We ran PBEsol on rescaled r2SCAN geometries on an isolated [110] wire in vacuum, 0.79 nm in diameter, of zirconium trialuminide (Al$_3$Zr) (I4/mmm, #139) (D0₂₃ structure, 16 atoms per repeat unit, composition Al$_{12}$Zr$_4$, 300 K, current along the wire axis) (remark: not checked against measurements; very sensitive to the Fermi level; run without spin, though it may be magnetic) and found that its conductance in the ballistic limit is 2.60 G₀, its G$_{ballistic}$/A is 0.416 ×10¹⁵ S/m², its bulk-normalized ballistic conductance per area is 0.957 and its σ/σ$_{bulk}$ (same constant τ) is 0.383.